Simulation summary

crystal  space group  method  remark  calculated density [g/cm3]
Ca₃P₂S₈  P-3m1  DFT (r2SCAN)  -  2.51
Y₂Pt₄CuSb₃  P-4m2  DFT (r2SCAN)  -  11.1
La4RhGe3  Pmm2  DFT (r2SCAN)  -  6.95
BaCu2Sn2  I4/mmm  DFT (r2SCAN)  -  6.97
PrNi₂Sn₂  I4/mmm  DFT (r2SCAN)  -  8.07
CuSbSe3  Cmc21  r²SCAN+rVV10  elastically unstable  5.84
thallium(I) tetrachlorogallate  Pnma  r²SCAN+rVV10  -  4.05
Hf₃Rh₂Ir  P-3m1  DFT (r2SCAN)  -  14.9